We ran DFT (r2SCAN) on an O atom (neighbours Ga at 1.88 Å (which has 4 O), In at 2.22 Å (6 O), In at 2.28 Å (5 O), In at 2.31 Å (6 O)) in amorphous InGaZnO4 (cooled at 3 K/ps) (defect-free, quenched sample 2) (remark: not checked against measurements; a learned potential made the glass) and found that its initial-state O 1s core-level shift (CLS) from the mean O binding energy in the defect-free film is 0.11 eV.